{"formula": "trigonal MgI₂(01-11)/orthorhombic CsPbBr₃(010) junction", "xc": "r2SCAN+rVV10 with HSE06 band edges", "valence-band offset (film minus the substrate) [eV]": -0.306, "conduction-band offset (film minus the substrate) [eV]": 2.17}
{"formula": "tetragonal NiF₂(110)/tetragonal HgCdTe₂(100) [zincblende (110)]", "xc": "r2SCAN+rVV10", "interfacial work of separation [J m⁻²]": 0.776, "shortest nearest-neighbour distance across the interface [Å]": 2.32, "dipole potential step across the interface [eV]": 1.16}